Calculated properties

When the LuZrAu$_4$ (100) surface (space group C2/m, No. 12) (4.4 Å thick film) is calculated with DFT (r2SCAN), the work function is 4.70 eV.
When the (11-20) surface of Pb2SSe (space group R-3m) (6.4 Å film) is calculated with DFT-PBE, the work function is 4.14 eV.